Calculated properties

[DFT (PBEsol)] V diffusion along the Σ7 (21-30)[0001] symmetric tilt grain boundary in hcp Ru (remark: the same calculation in r2SCAN missed its lab check; may depend on the cell's width): migration barrier of the V interstitial or interstitialcy (along [4-510]) = 3.61 eV